When CaAu8 [P-31m] is calculated with r²SCAN, the enthalpy of formation is -0.23 eV atom⁻¹. We ran PBEsol, harmonic on Hf2Zr3Au3B [P63/mcm] and found that its lowest Γ-point optical phonon frequency (PBEsol, negative if imaginary) is 46 cm-1, its highest Γ-point phonon frequency without LO-TO splitting (PBEsol) is 537 cm-1, its lowest phonon frequency at cell-doubling q-points (PBEsol, negative if imaginary) is 44 cm-1, its GGA-PBEsol frequency of the leading phonon instability (negative, 0 if absent) is 0 cm-1, its highest phonon frequency calculated with PBEsol is 539 cm-1 and its average phonon frequency (PBEsol) is 160 cm-1. When NiMnTiO$_4$ [Imma, #74] is calculated with r2SCAN+U, the theoretical density is 4.84 g/cc and the energy above the convex hull of competing phases is 18 meV per atom. We ran r2SCAN+U on Ba2MnScO5 [Pnma] and found that its magnetization M is 0.00 μ_B/atom. We ran r²SCAN on BaHfN$_2$ [P4/nmm, #129] (gap: HSE06, wavelength: 450, thickness: 500) and found that its calculated Kane energy E$_P$ of the lowest direct interband transition is 2.22 eV. We ran r²SCAN on RbAgCuF6 (rubidium silver copper fluoride) [C2/c, #15] and found that its atomic volume is 15.3 Å^3/atom. We ran GGA-PBE on Cr3Re [Pm-3n] and found that its modulus of elasticity in shear is 114 GPa and its Young's modulus of elasticity is 301 GPa. We ran r²SCAN on strontium metaborate [C2/c, #15] and found that its magnetization M is 0.00 μ_B/atom. When TlCuZrS$_3$ [Cmcm, #63] is calculated with HSE, the calculated VBM–CBM gap is 1.58 eV. When LiMn$_5$O$_8$ [C2/m, #12] is calculated with r2SCAN+U, the atomic volume is 10.5 Å^3/atom. When Mn$_3$F$_8$ [C2/m, #12] is calculated with r2SCAN+U, the atomic volume is 13.4 Å^3/atom. When KNaNdNbO$_5$ [P4/nmm, #129] is calculated with r²SCAN (remark: 4f moments left out), the magnetization M is 0.00 μ_B/atom. When LiSrP [P-6m2] is calculated with r2SCANh, the magnetization M is 0.00 μ_B/atom. We ran r²SCAN on TmAgSn$_2$Te$_4$ [Cmmm, #65] (remark: 4f levels left out) and found that its calculated smallest direct band-gap energy E$_g$,dir is 0.42 eV. When Cs$_3$OCl [Cmcm, #63] is calculated with r²SCAN, the theoretical density is 4.27 g/cc, the energy above the convex hull of competing phases is 31 meV per atom and the E$_{coh}$ is 2.80 eV atom⁻¹. We ran r²SCAN on GeNb3S6 [P63/mcm] and found that its energy change ΔE on losing sulfur as a solid is 0.76 eV per S atom and its mass of sulfur liberated in step 1 relative to initial sample mass is 5.9 %. We ran r2SCAN+rVV10 on MgSnAsP [I2$_1$2$_1$2$_1$, #24] and found that its magnetization M is 0.00 μ_B/atom. We ran r2SCAN+D4 on NbI$_2$Br$_2$ [Immm, #71] and found that its magnetization M is 0.00 μ_B/atom. When UNpFeB$_6$ [Pbam, #55] is calculated with r²SCAN, the atomic volume is 10.3 Å^3/atom. When magnesium metaborate [Ama2, #40] is calculated with r²SCAN, the clamped-ion dielectric permittivity ε(∞) is 2.88, the frequency of the softest optical mode at the Brillouin-zone center is 130 cm-1 and the highest Γ-point phonon frequency including LO–TO splitting is 1264 cm-1. When NaTlFe$_2$O$_6$ [Pmn2$_1$, #31] is calculated with r2SCAN+U, the theoretical density is 6.82 g/cc, the energy above the convex hull of competing phases is 113 meV per atom and the DOS at E$_F$ is 0.02 per eV per atom. When Li2NiGeO4 [Pmn21] is calculated with r2SCAN+U, the theoretical density is 4.08 g/cc and the energy above the convex hull of competing phases is 39 meV per atom. When BaMgSn [P4/nmm, #129] is calculated with r²SCAN, the compression modulus is 33 GPa. When ordered Ba$_{0.5}$Sr$_{0.5}$TiN$_2$ [P4mm, #99] is calculated with r²SCAN, the atomic volume is 15.3 Å^3/atom.